compound & system & theory & remark & log10 of the backward rate constant in s⁻¹ (300 °C, per site at unit coverages) \\
\hline
reaction IrCp(CO)* → Ir(CO)* + (Cp)* on Ir(100) & - & harmonic transition-state theory on optB88-vdW//rev-vdW-DF2 & the same calculation in rev-vdW-DF2 missed its lab check on barriers & 1.0 \\
CH2N(ads) → CH2(ads) + N(ads) on Al/Cu-terminated θ-CuAl2(101) & - & harmonic transition-state theory on r2SCAN+rVV10//rev-vdW-DF2 & the same calculation in rev-vdW-DF2 missed its lab check on barriers; the surface itself rearranges; a lower minimum than the products' lies just after the saddle & -2.6 \\
reaction Ru(PhEt)* → Ru* + PhEt* on Ru(10-11) & PhEt: ethylbenzene & harmonic transition-state theory on r2SCAN+rVV10//rev-vdW-DF2 & the same calculation in rev-vdW-DF2 missed its lab check on barriers; DFT didn't follow the whole path & -0.6 \\